DFT results

Q: What does r2SCAN with spin–orbit coupling give for electrons in cubic lanthanum sesquioxide?
A: The thermopower at 900 K for a doping level of 1e+18 cm⁻³ is -598 μV/K, the thermopower at 900 K for a doping level of 1e+19 cm⁻³ is -400 μV/K, the thermopower at 900 K for a doping level of 1e+20 cm⁻³ is -210 μV/K and the thermopower at 900 K for a doping level of 1e+21 cm⁻³ is -63 μV/K.

Q: What does r2SCAN give for Li4Ga3Si3O12Br sodalite?
A: The phonon free energy at 50 K is 83 meV/atom, the phonon free energy at 100 K is 81 meV/atom, the phonon free energy at 200 K is 73 meV/atom, the phonon free energy at 298 K is 59 meV/atom, the phonon free energy at 600 K is -18 meV/atom and the phonon free energy at 1000 K is -173 meV/atom.

Task: estimate the r2SCAN and r2SCAN+rVV10 result for Y4Te2SeS4 in C2/m.
Answer: static k value 16

Task: estimate the r2SCAN result for HfTe3O8 in Ia-3 (remark: has imaginary modes; without LO-TO splitting).
Answer: highest Γ-point phonon frequency 881 cm^-1

Task: estimate the r2SCAN+rVV10 result for Tl5Nb2S4Br9 in Immm (remark: has imaginary modes; without LO-TO splitting).
Answer: highest Γ-point phonon frequency 588 cm^-1

Task: estimate the r2SCAN result for lithiowodginite (LiTa3O8).
Answer: maximum phonon frequency 918 cm^-1, DOS-weighted average phonon frequency ωav 377 cm^-1, TD derived from the average phonon frequency 723 K, maximum phonon gap 82 cm^-1, ZPVE 70.1 meV/atom and constant-volume specific heat (Cv, 298 K) 0.330 J g⁻¹ K⁻¹

Q: What does r2SCAN give for scheelite-type lanthanum orthoarsenate?
A: The highest polar LO phonon frequency is 882 cm^-1.

Task: estimate the HSE06 with spin–orbit coupling result for Cu3POSe3 in Cm.
Answer: intrinsic thermopower at 600 K with a scattering rate proportional to the density of states -828 μV/K and intrinsic thermopower at 900 K with a scattering rate proportional to the density of states -480 μV/K

Task: estimate the r2SCAN with spin–orbit coupling result for Bi4Se5S in C2/m (remark: The undoped crystal's own electrons and holes change the coefficient by 10 μV/K or more up to 10²⁰ per cm³ at 300 K, up to 10²¹ at 600 K and up to 10²¹ at 900 K, and the second set's often at heavier doping and lower temperature too. Those values, of which some even have their sign reversed, hang on the overlap, and on giving electrons and holes the same relaxation time. r2SCAN can close a real gap. HSE06 gives these bands a gap of 0.07 eV).
Answer: number density of carriers of each sign without doping at 300 K 2.9e+19 per cm³, number density of carriers of each sign without doping at 600 K 7.8e+19 per cm³ and number density of carriers of each sign without doping at 900 K 1.5e+20 per cm³

Q: What does r2SCAN give for dipotassium tetracyanoplatinate (K2Pt(CN)4) in Pccn (remark: without LO-TO splitting)?
A: The highest Γ-point phonon frequency is 2221 cm^-1.

Q: What does HSE06 with spin–orbit coupling give for Bi3SeS3 in P2_1/m?
A: The intrinsic conductivity per unit relaxation time (σ/τ) at T = 300 K is 240 ×10¹⁸ per Ω m s, the intrinsic conductivity per unit relaxation time (σ/τ) at T = 600 K is 240 ×10¹⁸ per Ω m s and the intrinsic conductivity per unit relaxation time (σ/τ) at T = 900 K is 230 ×10¹⁸ per Ω m s.

Task: estimate the r2SCAN result for BaSc2S4 in Pnma.
Answer: rms displacement of S along the a axis at 298 K 0.086 Å, rms displacement u_rms of S along [010] at T = 298 K 0.082 Å and rms displacement of S along c at 298 K 0.089 Å

Task: estimate the HSE06 with spin–orbit coupling result for electrons in boron nitride (BN) in P-6m2.
Answer: maximum S²σ/τ at 300 K 37 ×10¹⁰ W/(m K² s), maximum S²σ/τ at 600 K 100 ×10¹⁰ W/(m K² s) and maximum S²σ/τ at 900 K 160 ×10¹⁰ W/(m K² s)

Task: estimate the r2SCAN and r2SCAN+rVV10 result for Se2S in P1.
Answer: maximum Pockels coefficient r_max 3.76 pm/V, largest EO figure of merit n³r 45.0 pm/V and largest n³r divided by the dielectric constant along the field 8.43 pm/V

Task: estimate the r2SCAN with spin–orbit coupling result for electrons in lanthanum(III) tungstate (La2W3O12) in C2/c.
Answer: thermopower at 600 K for a doping level of 1e+18 cm⁻³ -676 μV/K, thermopower at 600 K for a doping level of 1e+19 cm⁻³ -477 μV/K, thermopower at 600 K for a doping level of 1e+20 cm⁻³ -281 μV/K and thermopower at 600 K for a doping level of 1e+21 cm⁻³ -98 μV/K

Q: What does r2SCAN+rVV10 give for Sr4BiAsO in I4mm?
A: The calculated minimum direct band gap with spin-orbit coupling is 1.06 eV.